| Compound | System | Method | Remark | Result |
|---|---|---|---|---|
| amorphous InGaZnO4 quenched at 3 K/ps | Ga atom (bonded to 5 O at 1.87 to 2.13 Å) (the lower in coupling of 2 such), defect-free, melt-quenched sample 3 | HSE06 on r²SCAN geometries | such values missed their lab check; a learned potential made the glass | nuclear quadrupole coupling constant C_Q of ⁷¹Ga -16.2 MHz |
| bare Ru(0001) | reaction HfCl4 → HfCl3* + Cl* at a full inhibitor layer of butanoic acid (bound by nPrCOOH → C4H7O2* + ½ H2; 6.3 per nm²), less one molecule per cell,, 1.57 nm² cell | optB88-vdW//r²SCAN+rVV10 | not checked against measurements; from a constrained structure, not a true saddle; the inhibitors move aside, over an unknown barrier; the top may be a constrained point on the way into the layer | transition-state energy relative to the separated reactants 0.37 eV; shift of the transition-state energy by the inhibitor, inhibited less uninhibited surface, each at its best site 2.61 eV |
| Co(CO)4* fragmentation step giving Co(CO)3* + CO* on a CoAl(110) slab with an Al/Co mixed termination | - | harmonic transition-state theory on r²SCAN+rVV10//rev-vdW-DF2 | the same calculation in rev-vdW-DF2 missed its lab check on barriers; it probably has a faster way to split; no saddle, as the path falls straight to the products; the slab's lower magnetic state isn't used | decadic logarithm of the forward rate coefficient in s⁻¹ at 200 °C 11.5; decadic logarithm of the forward rate coefficient in s⁻¹ at 300 °C 11.7; decadic logarithm of the forward rate coefficient in s⁻¹ at 400 °C 11.8; log10 kb (s⁻¹ per site, unit coverages) at 300 °C 3.3; log10 of the reactive sticking coefficient at 300 °C 0.0 |
| corundum (alumina) | Fe(i) center | HSE | a lower state may be missing; a charge may not be stable; the carriers may be the host's own; this method missed its lab check | maximum stable charge state 4 e |
| an O vacancy with added NH near the interface of amorphous SiO2 on amorphous InGaZnO4 | 0.8 Å into the amorphous InGaZnO4 from interface 1 | TASK | one site in one model; one charge is only metastable; the same calculation in HSE06 missed its lab check | (+1/0) charge transition level above the a-InGaZnO4 VBM -0.12 eV |
| a-Si3N4 (NH2 areal density = 4.3 nm⁻², NH areal density = 4.3 nm⁻²) | etch step (*N)3Si(NH2) + HF(g) → (*N)2SiF(NH2) + *NH (HF breaking the Si-N back bond), Si center with Si-N distances of 1.73, 1.73, 1.79 and 1.79 Å before reaction, 1.79 Å bond cleaved, 1.16 nm² simulation cell | rev-vdW-DF2//r²SCAN+rVV10 | not checked against measurements; one patch of a glass that a learned potential made; one site of one small amorphous model; the surface is metastable, as it has a lower form | E_ads of the reactant (negative if bound) -0.73 eV; product energy relative to the separated reactants at the best site found -1.90 eV |
| substitutional Al at the Ir site 0.8 Å below the Si-terminated IrSi(011) surface | lattice constants ordered b < a < c | rev-vdW-DF2 | this method missed its lab check on pure metals | formation energy of substitutional Al on the Ir site (referenced to the elemental solids) -0.01 eV |
| aqueous reaction Si(OH)2NH(SiH2NH)2 (ring cluster model of silicon nitride) + HF with Si–N cleavage at Si(OH)2-NH | plus 3 explicit H2O, etchant conc. 1 M, proceeding associatively | r²SCAN-D4/SMD//B3LYP-D4 | this method missed its lab check; the change with temperature is unreliable; ωB97M-V's Si-N barriers are far below those from measured etch rates | log10(k_Eyring/s⁻¹) per bond at 80 °C with 1 mol/L etchant 6.1 |